Computed values

bare Ir(111), surface Ir atom (bonded to 9 Ir, and to Cl of the adsorbate; level with the adsorbate-free surface's top heavy atom; one of 6 alike) beside reacted Cl2 (split into 2 × Cl (on Ir)), coverage 0.98 per nm² by RPBE ΔSCF on r2SCAN+rVV10 geometries (remark: other products may be lower) -> E_B(Ir 4f7/2) (E_F = 0, calibrated to one experimental line) 60.46 eV, binding energy offset of the iridium 4f7/2 photoemission peak from the substrate's own peak -0.35 eV